First-principles data

Crystal & Space group & Case & Theory & Remark & Result \\
\hline
N2O* dissociation to NO* and N* on the Mo(110) surface at a Cp precoverage of 2.3 nm⁻² & - & slab area 1.75 × 10⁻¹⁴ cm² per cell & RPBE//rev-vdW-DF2 & the clean surface's cell may differ in width; the clean surface's value is doubtful & ΔETS relative to the clean surface (gas-phase reference for both) -0.08 eV \\
alpha-quartz GeO2 & - & B_{Ge}, spin-polarized, total moment 2 μB at charge state +1 and 1 μB at charge state 0, not the lowest-energy structure but a metastable one at charge state 0 & HSE06 & the same atoms are lower as another defect; such values missed their lab check & ΔE_rel at q = +1, initial geometry q = 0 0.86 eV; Huang–Rhys factor in charge state +1, starting from the geometry of charge state 0 24; effective phonon energy ħΩ in charge state +1, along the +1/0 configuration coordinate 27 meV; ΔE_rel at q = 0, initial geometry q = +1 1.14 eV; Huang–Rhys factor in charge state 0, starting from the geometry of charge state +1 33; effective phonon energy ħΩ in charge state 0, along the +1/0 configuration coordinate 28 meV \\
Si & - & Au_{Si}–Sb_{Si} complex, charge +1, spin 1/2, about Cs symmetry, nucleus: Si with 4 Si at 2.35 to 2.37 Å, 6.07 Å from the atom with the most spin, mean of 2 alike & PBEsol on HSE06 geometries & the ground state is unsure & atomic spin population (Voronoi partitioning) 0.032 electrons \\
one Cd atom on free-standing monolayer 1T-HfS2 with one S vacancy in the upper face & - & - & RPBE on r2SCAN+rVV10 geometries & the same calculation in r2SCAN+rVV10 missed its lab check & binding energy at the most stable site, relative to the free atom (positive = bound) 0.38 eV; transition-state energy relative to the isolated atom, for passage through the sheet 3.48 eV; energy at the most stable site relative to an adatom on the pristine sheet -0.55 eV; transition-state energy for passing through the sheet, relative to an adatom on the pristine sheet 3.30 eV \\
Ga vacancy with added H near the interface of Al2SiO5 on GaN(0001) & - & at a depth of 3.5 Å in GaN, measured from interface 1 between its Ga face (0001) and Al2SiO5 & HSE06 & one site in one model; the defect moves or rebonds away from this site; includes a wider rearrangement of the stack; not checked against measurements & hydrogen binding energy (positive when bound, relative to the free atom) for a charge-conserving reaction at q = +2 3.88 eV \\
Al2O3/GaN(0001) with Mg_Ga near the interface & - & at a depth of 0.6 Å in GaN, measured from interface 1 between its Ga face (0001) and Al2O3 & HISS & one site in one model; the same calculation in HSE06 missed its lab check & energy of the 0/-1 transition level relative to the valence-band edge of GaN 0.36 eV \\
ferroelectric orthorhombic HfO2 & - & Si_{Hf}–Y_{Hf} complex, charge 0, spin 1/2, about C1 symmetry, nucleus: Si with 4 O at 1.67 to 1.71 Å, part of the defect, 2.77 Å from the atom with the most spin & r2SCAN on HSE06 geometries & a lower, rearranged state exists; the electron may be partly the host's own; the isotropic part lacks core polarization & isotropic ²⁹Si hyperfine parameter A_iso 2.68 MHz; ²⁹Si dipolar hyperfine coupling T (A∥ = a_iso + 2T) -0.36 MHz \\
monoclinic ZrO2 & P21/c & Al on Zr's site next to Cl on O's site, charge +1, spin 1/2, on the O site with 3 Zr at a mean 2.09 Å, about C1 symmetry, nucleus: Zr with 7 O at 2.01 to 2.41 Å, 2.17 Å from the atom with the most spin & PBEsol on HSE06 geometries & this charge is never the stable one & ⁹¹Zr nuclear quadrupole coupling constant (NQCC) -32.2 MHz; atomic spin population (Voronoi partitioning) -0.010 electrons \\
bixbyite In2O3 & - & Zr_{In}–O_{i} complex, charge 0, spin 1/2, on the In site with 6 O at a mean 2.19 Å, about C1 symmetry, nucleus: In with 6 O at 2.09 to 2.22 Å, 3.8 Å from the atom with the most spin & r2SCAN on HSE06 geometries & this charge is never the stable one & ¹¹⁵In nuclear quadrupole coupling constant 139 MHz; atomic spin population (Voronoi partitioning) 0.001 electrons \\
adsorbate-free rutile SnO2(110) & - & etch step CF4(g) → CF3 (on 1 O) + F (on 1 Sn) (CF4 breaking its C-F bond), simulation box with 1.29 nm² in-plane area & r2SCAN+rVV10 & sensitive to the slab's thickness & barrier ZPE correction (referenced to the adsorbed initial state) -0.03 eV; vibrational zero-point correction to the saddle-point energy relative to the infinitely separated reactants -0.01 eV; zero-point energy term in the adsorption energy of the pre-reaction complex 0.02 eV; zero-point energy correction to the reaction energy relative to the separated reactants 0.02 eV \\
W2C & P-31m & Mg migration by the vacancy mechanism, on W's site, paired with a vacancy of W & optB86b-vdW on r2SCAN geometries & not checked against measurements; activation energies built on it missed their lab check & migration energy in the (001) plane 3.09 eV; upper bound on the migration barrier for three-dimensional diffusion 3.18 eV; E_saddle,max (solute hops) − E_min (solute–vacancy pair) 1.43 eV \\
InAs (F-43m) with Sc on 1.56% of the In sites (2.8×10²⁰ cm⁻³) & - & periodic array of neutral dopants, at the undoped r2SCAN+rVV10 lattice, no spin-orbit coupling & r2SCAN & not checked against measurements & mean height above the valence-band top of the Sc d level resonant with the conduction band 1.90 eV; energy above the valence band edge of the bottom of the conduction-band Sc d level 1.72 eV; top of the Sc d states in the conduction band, measured from the valence band maximum 2.36 eV; occupancy of the Sc d level in the conduction band 0.0 %; fraction of the conduction-band Sc d level localized on Sc 47 % \\
Ge(001)-(2×1)-H surface & - & reaction GeH3SiH3(g) + H* → GeH3* + SiH4(g) (exchange with a surface group; the two bonds swap partners) at a surface Sn atom next to Ge, slab model with a 2.56 nm² lateral cell & r2SCAN+rVV10 & - & R(Ge-Sn) in the transition-state geometry, new bond 3.22 Å; R(Si-H) in the transition-state geometry, new bond 1.63 Å; d(Ge–Si) at the TS (bond cleaved) 2.72 Å; d(Sn–H) at the TS (bond cleaved) 2.05 Å; lower bound on the imaginary frequency of the transition state 290 1/cm \\
self-trapped holes (a peroxide at charge +2) in amorphous In-Ga-Zn oxide (In:Ga:Zn = 2:1:2) & - & on atoms within a few Å of an O site at EV, originally with Zn neighbours at 1.91, 1.95, 2.22 Å and an In neighbour at 2.04 Å & HISS & a learned potential made the glass; not checked against measurements, and a related check on crystals missed; a single hole may be bound too weakly; one site in one model & effective correlation energy U_eff -0.50 eV \\
indium phosphide (InP) & - & O_{P}, charge 0, Td symmetry, atom: the defect's O, with 4 In as neighbours & r2SCAN & may depend on the cell's size and k-points & ωE (stiffest axis, all other atoms clamped) 242 1/cm; single-atom vibrational frequency along the axis of intermediate stiffness with all other atoms frozen 241 1/cm; Einstein wavenumber along the softest principal axis (all other atoms fixed) 240 1/cm \\
In-doped GaN (P63mc, 6.25% of Ga sites substituted, 2.7×10²¹ cm⁻³) & - & neutral dopants arranged periodically, fixed undoped r2SCAN cell, without spin-orbit interaction & HSE06 on r2SCAN geometries & not checked against measurements & valence-band shift ΔEv relative to the undoped crystal, aligned at the host cores 0.065 eV; band-unfolding weight of the VBM state 91 %; In contribution to the valence band maximum 4.3 %; CBM shift upon doping, with host-core alignment -0.075 eV; spectral weight PKm(k) of the conduction band edge state 99 %; indium character of the conduction band edge 4.6 % \\
hexagonal La2O3 & - & Ge_{La}–N_{O} complex, lowest formation energy configuration for each q & HSE06 & not checked against measurements & lowest eigenvalue of the elastic dipole tensor in charge state 0 (positive for lattice expansion) -5.8 eV; middle principal value of the elastic dipole tensor Pij at q = 0 (positive = expands the crystal) -5.7 eV; P1 in the 0 charge state (elastic dipole principal values ordered P1 ≥ P2 ≥ P3, positive for dilatation of the crystal) 3.5 eV \\
amorphous indium-gallium oxide (1:5 In:Ga) & - & O atom (bonded to 1 In and 2 Ga; to 3 Ga without the defect; 3.05 Å from the defect) at an O vacancy (charge +2; the missing O was bonded to 1 In and 2 Ga; nearest metals Ga at 2.1 Å, Ga at 2.4 Å, In at 2.5 Å, Ga at 3.6 Å and Ga at 3.6 Å) & LAK on r2SCAN geometries & such values missed their lab check; a learned potential made the glass; includes a lasting rearrangement of the glass; the sign means little, as η is near 1 & ¹⁷O C_Q -5.11 MHz \\
gas-phase addition of BCl3 to Nb((CH3)3CN)(N(CH3)2)3 giving Nb(BCl2NC(CH3)3)(N(CH3)2)3Cl & - & - & PBE0-D3(BJ)//ωB97X-D3(BJ) & not checked against measurements & enthalpy change at 298 K from the separated reactants to the singlet activated complex of step 2 of 2 -97.4 kJ/mol \\
clean GaAs(001)-β2(2×4) & - & neutral S atom on As's site, 2.55 nm² cell & RPBE//r2SCAN+rVV10 & r2SCAN+rVV10 missed its lab check; includes a rearrangement of the surface; the reference has a trapped carrier, so it depends on that one's depth & segregation energy from the seventh atomic layer to the third atomic layer (a threefold site next to one anion) (negative if favourable) -0.62 eV \\
rutile GeO2 (P42/mnm) with Ta on 4.17% of the Ge sites (1.5×10²¹ cm⁻³) & - & periodic array of neutral dopants, at the undoped r2SCAN lattice, no spin-orbit coupling & HSE06 on r2SCAN geometries & not checked against measurements & average energy of the next-to-lowest majority-spin Ta d band within the conduction band, from the valence band edge 6.48 eV; bottom of the second-lowest majority-spin Ta d level in the conduction band above the valence band edge 6.42 eV; top of the second-lowest majority-spin Ta d level in the conduction band above the valence band edge 6.52 eV; filling of the second-lowest majority-spin Ta d level in the conduction band 0.0 %; Ta character of the second-lowest majority-spin Ta d resonance in the conduction band 76 % \\
niobium carbide (NbC) & No. 225 & interstitial tin (Sn_{i}) diffusion & r2SCAN & - & Bader charge of Sn in the lowest-energy configuration -0.16 e; magnetic moment of the tin atom in the minimum-energy configuration 0 Bohr magnetons; ΔV_rel (ground state) 28.9 Å³; minimum Sn-C distance in the ground state 2.10 Å; minimum Sn-Nb distance in the ground state 2.56 Å \\
the gas-phase protolysis Si(OCH3)4 + PH3 → CH3OSi(OCH3)(PH2)OCH3 + CH3OH & - & - & ωB97X-D3(BJ) & - & r(Si–O) of the reacting bond in the first reactant 1.63 Å; MBO of the reacting Si–O bond in reactant 1 1.21; Hirshfeld charge of Si in the first reactant 0.55 e; H–P interatomic distance for the bond undergoing reaction in the second reactant 1.42 Å; Mayer bond order of the second reactant's reacting hydrogen–phosphorus bond 0.98 \\
the reaction SiHCl3* → SiCl3* + H* on Ru/Si-terminated CsCl-type RuSi(110) precovered with 14.4 Si per nm² & - & 0.97 nm² cell & optB88-vdW//rev-vdW-DF2 & the same calculation in rev-vdW-DF2 missed its lab check on clean surfaces' barriers; the clean surface's value is doubtful; it binds differently on the clean surface & ΔETS relative to the clean surface (gas-phase reference for both) 0.70 eV \\